Computed values

HSE06 with spin-orbit coupling run on Ga3AsTe2Se (space group Cm) finished: linear-in-k spin-splitting parameter of the conduction band edge from HSE06 = 0.849 eV Å, overall uniaxial spin fraction at the conduction band minimum in HSE06 = 54 %, Eg^dir − Eg (HSE06+SOC) = 0.00 eV, HSE06 overall share of valence-band-edge spins along a single axis = 91 %, valley splitting Δv of the valence band edge at the HSE06 level = 0.000 meV, proportion of Rashba-type spin texture at the CB edge calculated with HSE06 = 100 %
HSE06 with spin-orbit coupling run on orthorhombic iron tetraphosphide (FeP4) (space group C2221) finished: linear-in-k spin-splitting parameter of the conduction band edge from HSE06 = 0.38 eV Å, overall uniaxial spin fraction at the conduction band minimum in HSE06 = 100 %, Eg^dir − Eg (HSE06+SOC) = 0.35 eV, HSE06 overall share of valence-band-edge spins along a single axis = 70 %, valley splitting Δv of the valence band edge at the HSE06 level = 0.000 meV, proportion of Rashba-type spin texture at the CB edge calculated with HSE06 = 0.00 %